Formula, Space group, Case, experimental value, Functional, Remark, Result
Mn3CuN (manganese copper nitride), "R-3m, no. 166", -, -, DFT (PBEsol), not the ground state, cell parameter a 5.263 angstrom; unit-cell edge length c 6.450 angstrom; calculated density 7.804 g/cm3; mean nearest-neighbor separation 2.015 angstrom; average bond length from N to its 6 closest atoms 1.861 angstrom
C49 TiSi2, Cmcm, "Ga substituting for Si (8-fold site), under +1.5% of biaxial strain in the (010) plane, 4.17% Ga", -, DFT (PBE), -, cell parameter a 3.600 angstrom; unit cell dimension b 13.46 angstrom; unit-cell edge length c 3.632 angstrom; mean dopant-site bond length (CN = 8) 2.656 angstrom; relative change in volume per atom 0.227 %
cubic zinc selenide, -, -, "a = 5.667 Å (cubic), density = 5.266 g/cm³ (cubic, 300 K)", DFT (PBEsol), -, cell parameter a 5.634 angstrom; calculated density 5.362 g/cm3; mean nearest-neighbor separation 2.440 angstrom; average bond length from Se to its 4 closest atoms 2.440 angstrom
AgI (silver iodide), "I4/mmm, no. 139", "substitutional S on the I site, 1-in-16 doping, with -0.8% equibiaxial strain parallel to (001)", -, DFT (PBEsol), -, cell parameter a 4.198 angstrom; unit-cell edge length c 5.941 angstrom; mean dopant-site bond length (CN = 6) 2.608 angstrom; relative change in volume per atom -1.444 %
TaRe, "Cmmm, no. 65", -, -, DFT-LDA, -, cell parameter a 3.143 angstrom; unit cell dimension b 4.508 angstrom; unit-cell edge length c 4.407 angstrom
TaW2Mo2, I4/mmm, -, -, DFT (PBE), -, cell parameter a 3.191 angstrom; unit-cell edge length c 16.05 angstrom; calculated density 15.05 g/cm3; mean nearest-neighbor separation 2.749 angstrom; shortest interatomic distance d_min 2.736 angstrom
NbSn2S4Se2, P3m1, "Bi substituting for Se (next to 3 Sn), 1 in 8", -, PBE+D3(BJ), -, cell parameter a 3.594 angstrom; unit-cell edge length c 17.83 angstrom; mean dopant-site bond length (CN = 3) 3.046 angstrom; relative change in volume per atom 0.707 %
Fe3Co2Ni, "Cmmm, no. 65", -, -, DFT (PBE), -, cell parameter a 3.896 angstrom; unit cell dimension b 11.70 angstrom; unit-cell edge length c 3.022 angstrom; calculated density 8.299 g/cm3; mean nearest-neighbor separation 2.455 angstrom; shortest interatomic distance d_min 2.445 angstrom